Computed values

We ran HSE06 hybrid DFT on GaAl3P4 (Amm2) and found that its theoretical largest eigenvalue gap in the neighborhood of the Fermi level is 2.287 eV and its theoretical occupied-unoccupied gap is 2.287 eV.

When a neutral Al_Ga center (next to 3 N) in GaAlNAs (Cm) (36-atom cell) is calculated with DFT (PBEsol), the average outward displacement of the defect's nearest neighbors is -0.060 Å and the largest host-atom relaxation distance is 0.075 Å.